DFT results

Within GGA-PBEsol, polar orthorhombic ZrO2 (space group Pca2_1) with 12.5% of the cations replaced by Sc and 6.25% by W (zero external stress, single Zr26Sc4W2O64 SQS cell, lowest-lying free (unconstrained) switching path found, 32-f.u. cell) (remark: not checked against measurements) is found to have a ΔE_sw (switching barrier) of 17.6 meV per formula unit. Within r²SCAN, Ba-doped polar orthorhombic Hf0.75Zr0.25O2 (Pca2₁) with Ba on 3.12% of cation sites and charge-compensating vacancies on 1.56% of O sites (cell relaxed to zero stress, single Hf23Zr8BaO63 SQS, all units switched together via the tetragonal structure) (remark: not checked against measurements) is found to have a ΔE_sw (switching barrier) of 73.4 meV per formula unit, a reaction energy of polarization switching, E_final − E_initial, without dopant rearrangement of 49.0 meV per formula unit and a ferroelectric polarization P_s along c, half of the total reversal 2P_s of 46.8 μC/cm2. Within r²SCAN, wurtzite BeO doped with 25% Zn on the cation sites (cell relaxed to zero stress, single Be36Zn12O48 SQS, all units switched together via the layered hexagonal phase) (remark: not checked against measurements) is found to have a ΔE_sw (switching barrier) of 245.4 meV per formula unit and a reaction energy of polarization switching, E_final − E_initial, without dopant rearrangement of 2.6 meV per formula unit. wurtzite Al0.67Sc0.33N doped with 16.7% Y on the cation sites ((0001) thin film, in-plane biaxial strain -3%, one Al24Sc16Y8N48 quasirandom supercell, homogeneous ferroelectric switching along the path through the planar h-BN-like configuration) was studied in r²SCAN (remark: not checked against measurements), where its ΔE_sw (switching barrier) equals 351.0 meV per formula unit and its reaction energy of polarization switching, E_final − E_initial, without dopant rearrangement equals -0.6 meV per formula unit. Within HSE06 on r²SCAN+rVV10 geometries, Be-doped polar orthorhombic Hf0.5Zr0.5O2 (Pca2₁) with Be on 3.12% of cation sites and charge-compensating vacancies on 1.56% of O sites ((001) film, +2% biaxial strain, Zr16Hf15BeO63 SQS cell, homogeneous polarization switching via Pbcm with O crossing the cation planes) (remark: not checked against measurements) is found to have a ΔE_sw (switching barrier) of 182.9 meV per formula unit. polar orthorhombic HfO2 (space group Pca2_1) with 3.12% of the cations replaced by Ca and 3.12% by Mo (zero external stress, single Hf30CaMoO64 SQS cell, lowest-lying free (unconstrained) switching path found, 32-f.u. cell) was studied in HSE06 on r²SCAN+rVV10 geometries (remark: not checked against measurements), where its ΔE_sw (switching barrier) equals 34.9 meV per formula unit. Within HSE06 on r²SCAN+rVV10 geometries, wurtzite Zn0.67Mg0.33O doped with 16.7% Ca on the cation sites (zero external stress, single Zn24Mg16Ca8O48 SQS cell, lowest-lying free (unconstrained) switching path found, 48-f.u. cell) (remark: not checked against measurements; its saddle is one of uniform reversal) is found to have a ΔE_sw (switching barrier) of 36.0 meV per formula unit. wurtzite ZnO with Ca on 25% of the cation sites ((0001) film at -1% biaxial strain, one quasi-random Zn36Ca12O48 cell, lowest unconstrained path found for polarization reversal in 48 formula units) was studied in r²SCAN (remark: not checked against measurements), where its ΔE_sw (switching barrier) equals 42.7 meV per formula unit. Sc-doped polar orthorhombic ZrO2 (Pca2₁) with Sc on 12.5% of cation sites and charge-compensating vacancies on 3.12% of O sites ((001) film, +2% biaxial strain, Zr28Sc4O62 SQS cell, homogeneous polarization switching via Pbcm with O crossing the cation planes) was studied in r²SCAN+rVV10 (remark: not checked against measurements; the polar phase is strongly distorted), where its ΔE_sw (switching barrier) equals 167.9 meV per formula unit, its reaction energy of polarization switching, E_final − E_initial, without dopant rearrangement equals 11.8 meV per formula unit and its ferroelectric polarization P_s along c, half of the total reversal 2P_s equals 75.2 μC/cm2. ferroelectric Pca21-phase ZrO2 with uncompensated V_O (1.56% of O sites) (film normal (001), 0% biaxial strain, Zr32O63 supercell, collective polarization reversal by polar-spacer layer role swap) was studied in GGA-PBEsol (remark: not checked against measurements), where its ΔE_sw (switching barrier) equals 43.6 meV per formula unit, its reaction energy of polarization switching, E_final − E_initial, without dopant rearrangement equals 6.9 meV per formula unit and its ferroelectric polarization P_s along c, half of the total reversal 2P_s equals 55.1 μC/cm2. Within DFT-LDA, wurtzite GaN with Ca on 12.5% of the cation sites and Sn on 12.5% of the cation sites (stress-free, one quasi-random Ga36Ca6Sn6N48 cell, uniform polarization reversal through the layered hexagonal structure) (remark: not checked against measurements) is found to have a ΔE_sw (switching barrier) of 334.2 meV per formula unit, a reaction energy of polarization switching, E_final − E_initial, without dopant rearrangement of -3.0 meV per formula unit and a ferroelectric polarization P_s along c, half of the total reversal 2P_s of 124.6 μC/cm2. Within r²SCAN+rVV10, Ti-doped polar orthorhombic Hf0.5Zr0.5O2 (Pca2₁) with Ti on 12.5% of cation sites ((001) film, -2% biaxial strain, Hf14Zr14Ti4O64 SQS cell, homogeneous polarization switching via Pbcm with O crossing the cation planes) (remark: not checked against measurements) is found to have a ΔE_sw (switching barrier) of 102.8 meV per formula unit, a reaction energy of polarization switching, E_final − E_initial, without dopant rearrangement of 0.5 meV per formula unit and a ferroelectric polarization P_s along c, half of the total reversal 2P_s of 65.3 μC/cm2. Y-doped polar orthorhombic Hf0.5Zr0.5O2 (Pca2₁) with Y on 12.5% of cation sites and charge-compensating vacancies on 3.12% of O sites ((001) film, +2% biaxial strain, Hf14Zr14Y4O62 SQS cell, homogeneous polarization switching via Pbcm with O crossing the cation planes) was studied in DFT-LDA (remark: not checked against measurements), where its ΔE_sw (switching barrier) equals 164.8 meV per formula unit, its reaction energy of polarization switching, E_final − E_initial, without dopant rearrangement equals 19.6 meV per formula unit and its ferroelectric polarization P_s along c, half of the total reversal 2P_s equals 69.5 μC/cm2. Within HSE06 on r²SCAN+rVV10 geometries, the polar orthorhombic Pca21 phase of HfO2 codoped with nitrogen on 1.56% and hydrogen on 1.56% of the anion sites (mechanically free, Hf32O62NH cell, homogeneous polarization reversal along the pathway through the tetragonal polymorph) (remark: not checked against measurements) is found to have a ΔE_sw (switching barrier) of 76.7 meV per formula unit. Within GGA-PBEsol, N-doped Pca2₁ HfO2 with N substituting on 3.12% of the anion sublattice and compensating O vacancies on 1.56% of O sites ((111) film, -2% biaxial, Hf32O61N2 cell, uniform switching via Pbcm (O across cation planes)) (remark: not checked against measurements) is found to have a ΔE_sw (switching barrier) of 168.0 meV per formula unit, a reaction energy of polarization switching, E_final − E_initial, without dopant rearrangement of 23.5 meV per formula unit and a ferroelectric polarization P_s along c, half of the total reversal 2P_s of 66.2 μC/cm2. Within DFT-LDA, ferroelectric Pca21-phase Hf0.5Zr0.5O2 with uncompensated V_O (3.12% of O sites) ((001) film, -2% biaxial strain, Hf16Zr16O62 SQS cell, homogeneous polarization switching via Pbcm with O crossing the cation planes) (remark: not checked against measurements) is found to have a ΔE_sw (switching barrier) of 114.0 meV per formula unit, a reaction energy of polarization switching, E_final − E_initial, without dopant rearrangement of 2.1 meV per formula unit and a ferroelectric polarization P_s along c, half of the total reversal 2P_s of 65.1 μC/cm2.